Cu7Ge (Fm-3m) was studied in PET-OMat-S (machine-learned potential), where its volume per atom equals 12.3 Å3/atom.
BeMg2Zn2Te5 (#160) (ε_[1-100] = -1.2%, uniaxial) was studied in PET-OMAD-S+D3(BJ) (machine-learned potential), where its volume per atom equals 27.6 Å3/atom.
Within DFT (r2SCAN), InAlO3 (#31) is found to have a volume per atom of 16.1 Å3/atom.
Within DFT (r2SCAN), MgGa2GeN4 (I-42m) is found to have a volume per atom of 11.5 Å3/atom.